Calculated properties

PBEsol gives MnAl (No. 221) a total magnetic moment per atom of 0.92 μB per atom.
PBEsol+SOC gives the (100) surface of Eu2CN2Cl2 (C2/m) (9.4 Å film) a total magnetic moment per atom of 1.99 μB per atom.
BLYP predicts that TiMnSb(010) (No. 62) (7.6 Å thick layer) (remark: doubtful) has a total magnetic moment per atom of 0.67 μB per atom.
r2SCAN gives TaNb$_2$VN$_4$(11$\bar{2}$0) (No. 156) (5.8 Å thick layer) a total magnetic moment per atom of 0.04 μB per atom.
r²SCAN+D3(BJ) gives a nanosheet of HfZrVS$_6$ (No. 149) (2 ML) a total magnetic moment per atom of 0.11 μB per atom.
mBEEF predicts that Cr3Fe2Ir4 (Immm) (remark: not the ground state) has a total magnetic moment per atom of 1.30 μB per atom.
HSE06 predicts that MnCo$_4$(110) (No. 87) (11.6 Å thick layer) has a total magnetic moment per atom of 2.31 μB per atom.
r2SCAN predicts that ilmenite-type NaMnCl$_3$(0001) (12.3 Å thick layer) has a total magnetic moment per atom of 1.00 μB per atom.
HSE06 gives MnGa$_2$O$_4$(010) (No. 12) (6.0 Å thick layer) (remark: not the ground state) a total magnetic moment per atom of 0.71 μB per atom.
HSE06 gives Cs$_2$MnBr$_6$ (No. 225) a total magnetic moment per atom of 0.33 μB per atom.
vdW-DF2 gives Sc$_3$RuCo$_2$Sn$_3$(10$\bar{1}$0) (No. 189) (6.4 Å thick layer) a total magnetic moment per atom of 0.00 μB per atom.
LDA+U gives a nanosheet of CoTeMoO$_6$ (No. 18) (number of layers: 1) (remark: not the ground state) a total magnetic moment per atom of 0.33 μB per atom.
HSEsol gives EuHgPb(10$\bar{1}$0) (No. 186) (17.2 Å thick layer) a total magnetic moment per atom of 2.39 μB per atom.
r2SCAN predicts that CoPt (No. 129) has a total magnetic moment per atom of 1.15 μB per atom. When CoPt (CuAu type, P4/mmm) is measured, the saturation moment per atom is 1 μB (0 K, ordered state).
rVV10 predicts that a nanosheet of V$_2$Pt$_3$S$_3$Se$_7$ (No. 8) (2 ML) has a total magnetic moment per atom of 0.13 μB per atom.
HSE06 predicts that Ti$_3$VO$_6$ (No. 146) (remark: doubtful) has a total magnetic moment per atom of 0.10 μB per atom.
HSE06 predicts that K$_2$RhF$_6$ (No. 164) has a total magnetic moment per atom of 0.11 μB per atom.
N12 predicts that KVHFCl$_2$ (No. 47) has a total magnetic moment per atom of 0.33 μB per atom.
MVS predicts that a (010) slab of Co2 Cu1 F8 Sr1 (Cmmm) (thickness t = 7.2 Å) has a total magnetic moment per atom of 0.58 μB per atom.
r2SCAN gives CrPd$_2$Au$_6$(001) (No. 12) (12.1 Å thick layer) (remark: not the ground state) a total magnetic moment per atom of 0.45 μB per atom.
LDA predicts that a slab cut parallel to the (001) plane of WCr (~12 Å thick, outermost W replaced by V) has a total magnetic moment per atom of 0.30 μB per atom.
r²SCAN+rVV10 predicts that the (0001) surface of V3Ru2Fe2 (R-3m) (5.9 Å film) (remark: doubtful) has a total magnetic moment per atom of 0.34 μB per atom.
HSE06 gives MgLa$_2$MnO$_6$(11$\bar{2}$0) (No. 148) (8.2 Å thick layer) a total magnetic moment per atom of 0.30 μB per atom.
PBEsol gives the (110) surface of CrIr (P4/mmm) (5.6 Å film) (remark: doubtful: the cells may be in different spin or electronic states, so their differences needn't come from the stated change) a total magnetic moment per atom of 0.48 μB per atom.
PBEsol predicts that MnIr$_2$Ni$_6$(010) (No. 2) (8.5 Å thick layer) (remark: not the ground state; doubtful: the cell isn't fully relaxed) has a total magnetic moment per atom of 0.21 μB per atom.
r2SCAN gives W$_3$FeS$_4$ (No. 2) a total magnetic moment per atom of 0.50 μB per atom.
HSE06 gives L12 CrPt$_3$(111) (No. 221) (4.5 Å thick layer) (remark: doubtful) a total magnetic moment per atom of 0.86 μB per atom.
r²SCAN-L predicts that the (0001) surface of Fe7Ni2 (P-3m1) (21.9 Å film) has a total magnetic moment per atom of 2.26 μB per atom.
LDA predicts that CrPd3 (Pm-3m) has a total magnetic moment per atom of 0.61 μB per atom.
GAM predicts that PuSi(001) (No. 62) (5.6 Å thick layer) has a total magnetic moment per atom of 3.08 μB per atom.
PBEsol gives Mo$_3$Co (No. 223) a total magnetic moment per atom of 0.28 μB per atom.
HSE06 gives FeCo$_3$Pd$_3$ (No. 44) a total magnetic moment per atom of 1.46 μB per atom.